{"formula": "epsilon-trinickel nitride", "xc": "r2SCAN", "percent a-axis strain at 1% volumetric strain": 0.34, "axial strain ε_c (%) at a volume strain of 1%": 0.33}
{"formula": "orthorhombic Ba5P9", "sg": "Fdd2, orthorhombic", "xc": "r²SCAN+rVV10", "percent a-axis strain at 1% volumetric strain": 0.23, "Δb/b (%) per 1% ΔV/V": 0.40, "axial strain ε_c (%) at a volume strain of 1%": 0.37}